{"compound": "high-temperature trivanadium pentoxide", "method": "r²SCAN+rVV10//rev-vdW-DF2", "remark": "not checked against measurements; open d shells are described poorly without a U", "enthalpy of formation at 298 K from solid V and O₂ gas at 1 bar (harmonic approximation) [eV per atom]": -2.725}
{"compound": "PtF4", "space_group": "Fdd2", "method": "r²SCAN+rVV10//rev-vdW-DF2", "remark": "not checked against measurements; has imaginary modes", "enthalpy of formation at 298 K from solid Pt and F₂ gas at 1 bar (harmonic approximation) [eV per atom]": -1.442}
{"compound": "CrB-type NbB", "space_group": "Cmcm", "method": "optB88-vdW//rev-vdW-DF2", "remark": "not checked against measurements", "Δ_fH at T = 298 K within the harmonic approximation [eV per atom]": -0.756}
{"compound": "AlPd₂", "space_group": "Pnma", "method": "r²SCAN+rVV10//rev-vdW-DF2", "remark": "counts from a falsely ferromagnetic state of an element", "Δ_fH at T = 298 K within the harmonic approximation [eV per atom]": -0.823}